DFT results

crystal  space group  system  functional  work function [eV]
Co₃Sn₄  R-3m  (10-11) surface plane, 10.3 Å thick film  LDA  4.55